[LAK on r²SCAN geometries] amorphous 3:1:1 indium-gallium-zinc oxide, O atom (bonded to 3 In; to 4 In without the defect; 3.27 Å from the defect) at an O vacancy (charge 0; the missing O was bonded to 2 In, 1 Ga and 1 Zn; nearest metals Ga at 1.4 Å, In at 2.0 Å, In at 2.2 Å, Zn at 2.6 Å and Ga at 3.2 Å) (remark: such values missed their lab check; a learned potential made the glass; it may ionize in a larger cell): quadrupole coupling C_Q of ¹⁷O = 3.81 MHz
[r²SCAN with semicore states] gallium zinc oxide (amorphous, 5 Ga per 1 Zn), O atom (bonded to 3 Ga at 1.85 to 2.00 Å), defect-free, quenched sample 4 (remark: such values missed their lab check; a learned potential made the glass): quadrupole coupling C_Q of ¹⁷O = 4.24 MHz